Simulation summary

TiSi6C7 in No. 44 by r2SCAN+rVV10 → formation energy -0.30 eV per atom
CsTl2NbTe4 in I-42m by PBEsol → volume per atom 37.8 A^3/atom
In4Ga2Sb5P in No. 5 by PBEsol → formation energy 0.02 eV per atom
NbMoCN in No. 187, antimony-on-molybdenum substitution, on 1 of 8 sublattice sites by r²SCAN → unit-cell edge length a 2.992 Å, c 11.40 Å, average distance from the dopant site to its 6 nearest neighbors 2.340 Å, relative change in volume per atom 3.039 %
YS2(010) surface in No. 12, 6.4 Å thick film by LDA (remark: doubtful: it includes the strain energy of another functional's geometry) → γ_surf 0.97 J/m²
rhombohedral KNbO3, silver-on-niobium substitution, on 1 of 7 sublattice sites by MACE-MPA-0 (machine-learned potential) → ΔE_sub 11.89 eV
LaPt2PdSi2 in No. 164 by PBEsol → stiffness matrix element C33 183.2 GPa, stiffness matrix element C44 55.83 GPa, polycrystalline Poisson's ratio ν (Hill average) 0.347, speed of sound (longitudinal, polycrystalline) 4.496 km/s, aggregate shear-wave velocity V_S 2.178 km/s, θ_D from the mean sound velocity 279.8 K
TiSn3S6Se2 in No. 5, neutral sulfur-on-tin antisite defect (next to 4 S and 2 Se), 24 atoms/cell by HSE06 → calculated max. energy gap near E_F 1.117 eV, calculated E_gap (HOMO-LUMO) 1.117 eV